Simulation summary

Task: estimate the DFT-LDA result for HfTi2N3 (Immm, No. 71).
Answer: density of states within about 0.4 eV of the Fermi level 0.411 states/eV per atom